DFT results

Task: estimate the r²SCAN+rVV10 result for TcPb31Se32 (I4/mmm).
Answer: shear modulus of elasticity 30 GPa and modulus of elasticity in tension 76 GPa

Task: estimate the DFT-r2SCAN result for Ag5YSr2S6 (C2/m).
Answer: shear modulus of elasticity 21 GPa and modulus of elasticity in tension 56 GPa

Q: What does DFT-r2SCAN give for GaMnSi (I4mm)?
A: The shear modulus of elasticity is 137 GPa and the modulus of elasticity in tension is 328 GPa.

Task: estimate the DFT-r2SCAN result for Ti2Ge (P-62m).
Answer: shear modulus of elasticity 80 GPa and modulus of elasticity in tension 203 GPa

Task: estimate the DFT-r2SCAN result for Au3Ca2Sb (Pmm2).
Answer: shear modulus of elasticity 25 GPa and modulus of elasticity in tension 67 GPa

Q: What does r²SCAN+rVV10 give for SnTiSe3 (Pnma)?
A: The shear modulus of elasticity is 18 GPa and the modulus of elasticity in tension is 45 GPa.

Task: estimate the DFT-r2SCAN result for silver gallium oxide (AgGaO2) (Pna21).
Answer: shear modulus of elasticity 16 GPa and modulus of elasticity in tension 45 GPa

Q: What does r²SCAN+U give for FeMg3O4 (C2/m)?
A: The shear modulus of elasticity is 96 GPa and the modulus of elasticity in tension is 241 GPa.